Simulation summary

4H-SiC (space group P63mc), B on C's site next to Mg on Si's site, 4H polytype, charge 0, spin 1/2, on the hexagonal site of Si and the quasi-cubic site of C, about C1 symmetry, nucleus: Si with 4 C at 1.86 to 1.89 Å, 1.86 Å from the atom with the most spin, the higher in isotropic coupling's size of 2 such / hybrid DFT (HSE06) (remark: this charge is never the stable one; the isotropic part lacks core polarization) / isotropic HFCC of ²⁹Si: 27.5 MHz / axial spin-dipolar term b of the ²⁹Si A-tensor (A∥ = a_iso + 2b): -0.98 MHz